L12 Cu3Au (space group Pm-3m, No. 221) was studied in HSE06 (remark: doubtful), where its ⟨vF⟩ equals 11.62 10⁵ m/s.

Within LDA, Sc3Cu (space group Pm-3m) is found to have a ⟨vF⟩ of 1.288 10⁵ m/s.

Ni2CoPb (space group F-43m) was studied in PBEsol, where its ⟨vF⟩ equals 1.861 10⁵ m/s and its spin polarization P close to the Fermi level equals -55.57 %.

TlSb2 (space group P6/mmm, No. 191) (at the lattice parameters of TlBi2) was studied in LDA (remark: doubtful), where its ⟨vF⟩ equals 9.687 10⁵ m/s.

Within MS1, VCo (space group Pm-3m, No. 221) is found to have a ⟨vF⟩ of 3.173 10⁵ m/s, a spin polarization P close to the Fermi level of 58.16 % and a highest spin magnetic moment among all atomic sites of 1.473 μ_B.

Within N12-SX, MoP2 (space group P6/mmm, No. 191) (remark: doubtful) is found to have a ⟨vF⟩ of 7.391 10⁵ m/s.

Within r²SCAN+rVV10, PbBaAsCl (space group Pmm2, No. 25) (at the lattice parameters of BaPbPCl) (remark: doubtful) is found to have a ⟨vF⟩ of 3.544 10⁵ m/s.

AgTl2Sb (space group Amm2, No. 38) was studied in LDA (remark: doubtful), where its ⟨vF⟩ equals 7.794 10⁵ m/s.

Within TPSS, VPd3 (space group Pm-3m) (remark: doubtful) is found to have a ⟨vF⟩ of 2.234 10⁵ m/s.

Within PBEsol, CoSr2Ge (space group R3m, No. 160) (at the lattice parameters of Sr2IrGe) (remark: doubtful) is found to have a ⟨vF⟩ of 2.775 10⁵ m/s.

Within optB86b-vdW, LiPtSr2 (space group R3m, No. 160) (remark: doubtful) is found to have a ⟨vF⟩ of 4.165 10⁵ m/s.

AlAu2Y (space group Fm-3m, No. 225) was studied in HSE06 (remark: doubtful), where its ⟨vF⟩ equals 9.719 10⁵ m/s.

Pt3Mo (space group Pm-3m, No. 221) (-1.5% equibiaxial strain in (001)) was studied in r2SCAN (remark: doubtful), where its ⟨vF⟩ equals 3.828 10⁵ m/s, its E_strained − E_unstrained equals 7.782 meV/atom and its mean in-plane stress (negative in compression) equals -5.387 GPa.

Within vdW-DF2, NiMgN (space group P4/mmm, No. 123) is found to have a ⟨vF⟩ of 2.854 10⁵ m/s, an isotropic shear modulus μ (Hill approximation) of 59.55 GPa, a Young's modulus (Voigt–Reuss–Hill average) of 153.3 GPa, an elastic tensor component C11 of 179.6 GPa, an elastic tensor component C12 of 50.84 GPa and an elastic tensor component C13 of 67.74 GPa.

Within r2SCAN, Bi (space group Pnma, No. 62) (2 GPa) is found to have a ⟨vF⟩ of 6.806 10⁵ m/s.

Within HSE06, Au2Nb (space group P6/mmm, No. 191) (-4.5% equibiaxial strain in (11-20)) (remark: doubtful) is found to have a ⟨vF⟩ of 7.865 10⁵ m/s.